Formula & Symmetry & System & Theory & Remark & Result \\
\hline
tetragonal Zn$_{3}$AuPd$_{2}$ & P4/mmm & - & r²SCAN & - & min. optical phonon freq. at Γ (imag. as negative) 59.20 cm-1 \\
cubic barium aluminum niobate & Fm-3m & uniaxial [111] strain of +2.4% & r²SCAN & - & min. optical phonon freq. at Γ (imag. as negative) 128.6 cm-1; one-third of the trace of the high-frequency dielectric tensor 4.529; n$_{∞}$ (orientational average) 2.128; birefringence (n$_{e}$ − n$_{o}$) 0.011 \\
RhCo7 & Fm-3m & - & HSE06 & doubtful: the run may have ended in a false, metastable or unconverged electronic or spin state & min. optical phonon freq. at Γ (imag. as negative) 123.7 cm-1 \\
tetragonal AuCaSi$_{3}$ & I4mm & - & PBEsol & - & min. optical phonon freq. at Γ (imag. as negative) 104.4 cm-1; e-ph resistivity at 300 K (I ∥ ab) 16.97 micro-ohm cm; phonon-induced electrical resistivity in the c direction at 300 K 59.29 micro-ohm cm; electron-phonon coupling parameter 0.571; electron mean free path λ (300 K) 7.297 nm \\
monoclinic GaBrI$_{2}$ & C2/m & pressurized to 1.5 GPa & LDA & - & min. optical phonon freq. at Γ (imag. as negative) 25.93 cm-1 \\
rhombohedral AuRb$_{2}$Br & R-3m & - & PBEsol & - & min. optical phonon freq. at Γ (imag. as negative) 46.97 cm-1; one-third of the trace of the high-frequency dielectric tensor 3.191; n$_{∞}$ (orientational average) 1.786; birefringence (n$_{e}$ − n$_{o}$) -0.037 \\
ScInN2 & Pmn21 & - & PBEsol & - & min. optical phonon freq. at Γ (imag. as negative) 97.36 cm-1; one-third of the trace of the high-frequency dielectric tensor 6.980; average lattice thermal conductivity at 300 K 34.12 W/(m·K); mean κ$_{lat}$ of the monoisotopic crystal at T = 300 K 34.23 W/(m·K); n$_{∞}$ (orientational average) 2.642 \\
cubic InZn$_{2}$Sr & F-43m & - & HSE06 & - & min. optical phonon freq. at Γ (imag. as negative) 73.04 cm-1 \\
rhombohedral Ge$_{3}$Sn$_{2}$S$_{3}$Se$_{2}$ & R3m & pressurized to 2 GPa & PET-OMAD-S (machine-learned potential) & - & min. optical phonon freq. at Γ (imag. as negative) 40.85 cm-1 \\
tetragonal Ti$_{2}$LiAs$_{3}$ & P-4m2 & - & PET-OMat-S (machine-learned potential) & - & min. optical phonon freq. at Γ (imag. as negative) 78.71 cm-1 \\
CuNiSn4 & P4/mmm & - & SevenNet-0 (machine-learned potential) & - & min. optical phonon freq. at Γ (imag. as negative) 34.69 cm-1 \\
antiperovskite Ca3SnO & Pm-3m & +1.5% biaxial strain in the (111) plane, other dimensions held & optB88-vdW & - & min. optical phonon freq. at Γ (imag. as negative) 102.5 cm-1 \\